Cu₂Ni₃Ir (P3̄m1) / HSE06 / calculated band gap Eg 0.00 eV
Al₄Ni₄CoTi(010) slab (Cm), 4.1 Å film / r2SCAN+rVV10 / specific surface energy 2.12 J/m^2